DFT results

When a freestanding sheet of Hf3Se6Te2Zr [Cm] (1-layer-thick film) is calculated with vdW-DF-cx (remark: doubtful: it includes the strain energy of another functional's geometry), the enthalpy of formation is -1.18 eV/atom.

When AlAu [Pnma] is calculated with PET-OMAD-S (machine-learned potential), the enthalpy of formation is -0.42 eV/atom. Experimentally, AlAu (phase not stated) has a formation enthalpy of -77.4 kJ/mol (assumed ordered).

We ran HSE06 on La4PtSeTe2 [Imma] (remark: doubtful: it includes the strain energy of another functional's geometry) and found that its enthalpy of formation is -1.76 eV/atom.

When Al4Au8BaSn4Sr3 [I4mm] is calculated with r2SCAN, the enthalpy of formation is -0.66 eV/atom.

When IrLaZn [P-62m] is calculated with PET-OMat-S (machine-learned potential), the enthalpy of formation is -0.63 eV/atom.

We ran r2SCAN+D3(BJ) on a freestanding sheet of I2NbSSe [P-1] (1-layer-thick film) and found that its enthalpy of formation is -0.82 eV/atom.

We ran optB86b-vdW on Al3Ti2 [I4/mmm] (remark: doubtful: it includes the strain energy of another functional's geometry) and found that its enthalpy of formation is -0.15 eV/atom.

We ran HSE06 on AuAgIn [I4mm] (remark: doubtful: it includes the strain energy of another functional's geometry) and found that its enthalpy of formation is -0.06 eV/atom.